iron on the gallium site near the interface of a-Al₂O₃ on a-InGa₃Zn₂O₈ (at a depth of 0.4 Å in amorphous InGa₃Zn₂O₈ from interface 1, 4-fold coordinated by O) was studied in HSE06 (remark: one site in one model; the glass itself may hold the carrier; includes a wider rearrangement of the stack; not converged with the cell's size; an unsure charge correction), where its E(+3/+2) − E_V, with E_V of amorphous InGa₃Zn₂O₈ equals 0.78 eV, its E_C − E_t (+3/+2, a-InGa₃Zn₂O₈) equals 2.08 eV, its E(+3/+2) − E_V, with E_V of amorphous Al₂O₃ equals 0.52 eV, its E_C − E_t (+3/+2, a-Al₂O₃) equals 4.92 eV, its E(+1/0) − E_V, with E_V of amorphous InGa₃Zn₂O₈ equals 1.90 eV and its E_C − E_t (+1/0, a-InGa₃Zn₂O₈) equals 0.96 eV. nitrogen on the oxygen site near the interface of a-HfO₂ on a-InGa₃Zn₂O₈ (at a depth of 0.1 Å in amorphous InGa₃Zn₂O₈ from interface 1, with 2 Hf and 1 In nearest neighbors) was studied in r2SCAN (remark: one site in one model; a metastable level in HSE06; the glass itself may hold the carrier; includes a wider rearrangement of the stack; not converged with the cell's size; the same calculation in HSE06 missed its lab check), where its E(0/-1) − E_V, with E_V of amorphous InGa₃Zn₂O₈ equals 1.30 eV.